Task: estimate the r2SCAN result for an O atom (bonded to 1 In and 2 Ga; 3.52 Å from the defect) at an O vacancy holding one H (charge -1; as H on metal; the missing O was bonded to 2 In and 1 Zn; nearest metals Zn at 1.4 Å, Ga at 1.5 Å, In at 2.4 Å, Zn at 2.9 Å and Zn at 3.5 Å) in a-InGaZnO₄ obtained at a quenching rate of 3 K ps⁻¹ (remark: such values missed their lab check; a learned potential made the glass; metals trap two of the electrons, and in HSE06 such forms are almost never as stable as charge +1).
Answer: quadrupole coupling C_Q of ¹⁷O 5.83 MHz and field-gradient asymmetry η 0.58